crystal & system & theory & remark & lattice contribution to thermal conductivity at 300 K including boundary scattering with L$_b$ = 20 nm [W m-1 K-1] & lattice contribution to thermal conductivity at 300 K including boundary scattering with L$_b$ = 100 nm [W m-1 K-1] & lattice contribution to thermal conductivity at 300 K including boundary scattering with L$_b$ = 1000 nm [W m-1 K-1] \\
\hline
zinc-blende SiC & point defect Zn$_\text{Si}$, charge -2, no free-carrier scattering, 1e20 defects/cm³ & r2SCAN + T-matrix and Boltzmann transport & this method missed its lab check on dopants that give free carriers; the defect's scattering is probably a little low; may not be converged in the phonon mesh & 30.0 & 66.3 & 113 \\